NaCl-type HgTe was studied in r2SCAN+rVV10, where its crystallographic density Dx equals 9.87 g/cm³, its energy relative to competing phases equals 94 meV/atom, its energy of cohesion equals 1.69 eV per atom and its DOS at the Fermi level equals 0.60 per eV per atom. When HgTe (F-43m) is measured, the cohesive energy is 1.65 eV per atom. When HgTe (zincblende, F-43m) is measured, the density is 8.1 g/cm³ (300 K).
TmFe2B2 (I4/mmm) was studied in r2SCAN, where its crystallographic density Dx equals 8.97 g/cm³, its energy relative to competing phases equals 39 meV/atom and its DOS at the Fermi level equals 0.30 per eV per atom.
Ba4GeAs4 (P-43n) was studied in r2SCAN+rVV10, where its crystallographic density Dx equals 5.09 g/cm³, its energy relative to competing phases equals -13 meV/atom and its energy of cohesion equals 4.01 eV per atom. When it is measured, the density is 5.04 g/cm³ (single crystal, measured density).
YBi3O6 (Pa-3) was studied in r2SCAN, where its crystallographic density Dx equals 7.89 g/cm³ and its energy of cohesion equals 4.66 eV per atom.
Within r2SCAN, A15 Mo3Sn (Pm-3n) is found to have a crystallographic density Dx of 10.20 g/cm³, an energy relative to competing phases of 55 meV/atom, an energy of cohesion of 4.96 eV per atom and a DOS at the Fermi level of 0.56 per eV per atom.
Within r2SCAN, Mn5As4 (Cmc21) is found to have a crystallographic density Dx of 6.12 g/cm³, an energy relative to competing phases of 22 meV/atom, an energy of cohesion of 3.48 eV per atom and a DOS at the Fermi level of 0.35 per eV per atom.
Ag2BeSnS4 (I-4) was studied in r2SCAN+rVV10, where its crystallographic density Dx equals 4.68 g/cm³, its energy relative to competing phases equals 18 meV/atom and its energy of cohesion equals 3.79 eV per atom.
Within r2SCAN+rVV10, Sc4P3Te (P63/mmc) is found to have a crystallographic density Dx of 4.14 g/cm³, an energy relative to competing phases of 1 meV/atom, an energy of cohesion of 5.43 eV per atom and a DOS at the Fermi level of 0.19 per eV per atom.
RbYTe2 (P63/mmc) was studied in r2SCAN+rVV10, where its crystallographic density Dx equals 4.83 g/cm³, its energy relative to competing phases equals -138 meV/atom and its energy of cohesion equals 4.19 eV per atom.
Within r2SCAN, Er3Ni6Si2 (Im-3m) is found to have a crystallographic density Dx of 9.34 g/cm³, an energy relative to competing phases of -15 meV/atom and a DOS at the Fermi level of 0.25 per eV per atom.
Within r2SCAN, NaPt2Zn4 (P42/mnm) is found to have a crystallographic density Dx of 9.59 g/cm³, an energy relative to competing phases of 58 meV/atom, an energy of cohesion of 3.02 eV per atom and a DOS at the Fermi level of 0.31 per eV per atom.
Within r2SCAN+rVV10, RbGd2CuSe4 (Cmcm) is found to have a crystallographic density Dx of 6.11 g/cm³, an energy relative to competing phases of -26 meV/atom and an energy of cohesion of 4.78 eV per atom.